Simulation summary

Q: What does HSE06 on r²SCAN geometries give for an O atom (bonded to 1 In, 2 Ga and 1 Zn; to 2 Ga and 1 Zn without the defect; 3.83 Å from the defect) at an O vacancy with one H 2.1 Å away (charge -1; as H on metal; the missing O was bonded to 2 In, 1 Ga and 1 Zn; the metals nearest to the vacant site are In at 1.3 Å, In at 2.1 Å, Ga at 2.3 Å, Zn at 2.7 Å and Ga at 3.4 Å) in amorphous InGaZnO4 (cooled at 3 K/ps) (remark: such values missed their lab check; a learned potential made the glass; metals trap two of the electrons, and in HSE06 such forms are almost never as stable as charge +1)?
A: The NQCC C_Q for ¹⁷O is -4.07 MHz.

Q: What does DFT (r2SCAN) give for an O atom (bonded to 2 Ga and 1 Zn; 3.75 Å from the defect) at interstitial H (charge +1; as a hydroxyl; nearest metals Ga at 2.4 Å, Ga at 2.6 Å, Zn at 2.6 Å, Ga at 2.6 Å and Zn at 3.2 Å) in amorphous gallium zinc oxide with an atomic Ga:Zn ratio of 2:1 (remark: such values missed their lab check; a learned potential made the glass)?
A: The NQCC C_Q for ¹⁷O is 4.54 MHz and the EFG asymmetry parameter η is 0.03.

Q: What does DFT (r2SCAN) give for an O atom (bonded to 3 Ga; 3.63 Å from the defect) at an O vacancy holding one H (charge +1; as H on metal; the missing O was bonded to 2 Ga; nearest metals Ga at 1.8 Å, Ga at 2.4 Å, Zn at 2.7 Å, Ga at 2.9 Å and Zn at 3.0 Å) in amorphous indium gallium zinc oxide with an atomic ratio of In:Ga:Zn = 1:4:1 (remark: such values missed their lab check; a learned potential made the glass)?
A: The NQCC C_Q for ¹⁷O is 3.54 MHz and the EFG asymmetry parameter η is 0.55.

Q: What does DFT (r2SCAN) give for an O atom (bonded to 3 Ga at 1.80 to 1.95 Å) in amorphous In-Ga-Zn oxide (In:Ga:Zn = 2:3:1) (defect-free, quenched sample 5) (remark: such values missed their lab check; a learned potential made the glass)?
A: The NQCC C_Q for ¹⁷O is 4.97 MHz and the EFG asymmetry parameter η is 0.29.

Q: What does HSE06 on r²SCAN geometries give for an O atom (bonded to 1 In and 2 Ga at 1.84 to 2.26 Å) in amorphous In-Ga oxide (In:Ga = 2:1) (defect-free, quenched sample 5) (remark: such values missed their lab check; a learned potential made the glass)?
A: The NQCC C_Q for ¹⁷O is 4.38 MHz.

Task: estimate the HSE06 on r²SCAN geometries result for an O atom (bonded to 1 In and 3 Zn at 1.90 to 2.13 Å) in amorphous In-Zn oxide (In:Zn = 1:1) (defect-free, quenched sample 7) (remark: such values missed their lab check; a learned potential made the glass; the sign means little, as η is near 1).
Answer: NQCC C_Q for ¹⁷O -1.11 MHz

Task: estimate the HSE06 on r²SCAN geometries result for an O atom (bonded to 2 In and 1 Zn; 3.26 Å from the defect) at an O vacancy with one H 2.8 Å away (charge -1; as H on metal; the missing O was bonded to 3 In; the metals nearest to the vacant site are In at 1.4 Å, Zn at 2.0 Å, Zn at 2.4 Å, In at 2.5 Å and Zn at 3.2 Å) in amorphous indium zinc oxide with an atomic In:Zn ratio of 2:1 (remark: such values missed their lab check; a learned potential made the glass; the structure isn't a minimum in HSE06; it may ionize in a larger cell; metals trap two of the electrons, and in HSE06 such forms are almost never as stable as charge +1).
Answer: NQCC C_Q for ¹⁷O 5.59 MHz

Task: estimate the LAK on r²SCAN geometries result for an O atom (bonded to 3 Ga; 2.76 Å from the defect) at an O vacancy (charge 0; the missing O was bonded to 3 Ga; nearest metals Ga at 1.6 Å, Ga at 1.7 Å, Ga at 2.1 Å, Zn at 2.8 Å and Ga at 3.0 Å) in amorphous gallium zinc oxide with an atomic Ga:Zn ratio of 5:1 (remark: such values missed their lab check; a learned potential made the glass).
Answer: NQCC C_Q for ¹⁷O 3.70 MHz

Task: estimate the HSE06 on r²SCAN geometries result for an O atom (bonded to 1 In and 2 Ga at 1.84 to 2.16 Å) (the lower in coupling of 2 such) in amorphous indium gallium oxide with an atomic In:Ga ratio of 1:2 (defect-free, quenched sample 5) (remark: such values missed their lab check; a learned potential made the glass).
Answer: NQCC C_Q for ¹⁷O 4.03 MHz

Task: estimate the HSE06 on r²SCAN geometries result for an O atom (bonded to 3 Ga; 2.49 Å from the defect) at interstitial H (charge -1; as H on metal; nearest metals In at 1.8 Å, In at 2.2 Å, In at 2.5 Å, Ga at 3.0 Å and Ga at 3.2 Å) in amorphous indium gallium oxide with an atomic In:Ga ratio of 1:1 (remark: such values missed their lab check; a learned potential made the glass; usually not the lowest form at this charge).
Answer: NQCC C_Q for ¹⁷O 6.31 MHz

Task: estimate the DFT (r2SCAN) result for an O atom (bonded to 4 In; 3.38 Å from the defect) at an O vacancy (charge +2; the missing O was bonded to 2 In and 1 Ga; nearest metals In at 1.4 Å, In at 2.5 Å, Zn at 2.9 Å, Ga at 3.0 Å and Zn at 3.3 Å) in amorphous In-Ga-Zn oxide (In:Ga:Zn = 5:1:3) (remark: such values missed their lab check; a learned potential made the glass; includes a lasting rearrangement of the glass; the sign means little, as η is near 1).
Answer: NQCC C_Q for ¹⁷O -0.99 MHz and EFG asymmetry parameter η 0.91

Task: estimate the HSE06 on r²SCAN geometries result for an O atom (bonded to 1 In and 2 Ga; 2.64 Å from the defect) at an O vacancy holding one H (charge -1; as H on metal; the missing O was bonded to 1 In and 2 Ga; nearest metals Ga at 1.6 Å, In at 1.7 Å, Ga at 2.2 Å, Ga at 3.3 Å and In at 3.4 Å) in amorphous In-Ga oxide (In:Ga = 1:5) (remark: such values missed their lab check; a learned potential made the glass; metals trap two of the electrons, and in HSE06 such forms are almost never as stable as charge +1; includes a lasting rearrangement of the glass).
Answer: NQCC C_Q for ¹⁷O 6.11 MHz